Calculated properties

Al5InGa2Sb2As6 (Pm) by PBEsol => lattice constant a 5.828 Å, lattice constant b 4.140 Å, lattice constant c 16.56 Å, density 4.499 g/cm³, mean distance to the nearest neighbour 2.492 Å, β of the conventional cell 90.18 °
PdPtTe₂ (Pmmm, orthorhombic), +3% uniaxial strain along [001] by PBEsol => calculated band gap 0.0 eV
Sc₄AlInN₆ (C2/m, monoclinic) by PET-OMAD-S (machine-learned potential) => volume 11 Å³ per atom
Zr₂Nb₂CN₃ (I4/mmm, tetragonal), at 10 GPa by r2SCAN => density of states within about 0.2 eV of the Fermi level 0.350 states/eV per atom
Ba₂TiPbO₆ (P4/mmm, tetragonal) by PBE => shear modulus (Hill average) 77.94 GPa, Young's modulus (Hill average) 192.9 GPa, elastic constant C11 230.6 GPa, elastic constant C12 72.78 GPa, elastic constant C13 68.06 GPa, elastic constant C33 222.6 GPa
Hf2CrN3 (P-3m1), +4.5% biaxial strain in the (0001) plane, other dimensions held by PBE+rVV10L => net magnetic moment 0.3 μB per atom
ReSSe, 2D sheet by PBEsol => density of states within about 0.2 eV of the Fermi level 0.550 states/eV per atom, mean in-plane Young's modulus of the sheet 125.6 N/m
Na₄B₂O₅ (C2/c, monoclinic), +1% biaxial strain in the (100) plane by PBE (remark: without LO-TO splitting) => highest zone-center phonon frequency 1326 cm⁻¹